HSE gives a Nb atom occupying a Zn lattice site (Nb_{Zn}) in zincite (OZn) (charge state +3) an on-site force constant of Nb (softest direction) of 40.3 eV/Å², an on-site force constant of Nb (intermediate direction) of 45.8 eV/Å² and an on-site force constant of Nb (stiffest direction) of 45.8 eV/Å².
r²SCAN gives a Nb atom occupying a Ga lattice site (Nb_{Ga}) in GaInO₄Zn in R3m (ordered structure, +2 charge state) an on-site force constant of Nb (softest direction) of 28.9 eV/Å², an on-site force constant of Nb (intermediate direction) of 41.4 eV/Å² and an on-site force constant of Nb (stiffest direction) of 41.4 eV/Å².
HSE gives Nb on In's site in zinc-blende InP in F-43m (charge +2) (remark: from a small supercell, whose images affect the defect strongly) an on-site force constant of Nb (in any direction) of 16.7 eV/Å².
r²SCAN predicts that a Nb atom occupying an Al lattice site (Nb_{Al}) in alpha-Al₂O₃ in R3̄c (charge state -1, 3 unpaired electrons) has an on-site force constant of Nb (softest direction) of 24.9 eV/Å², an on-site force constant of Nb (intermediate direction) of 31.3 eV/Å² and an on-site force constant of Nb (stiffest direction) of 31.3 eV/Å².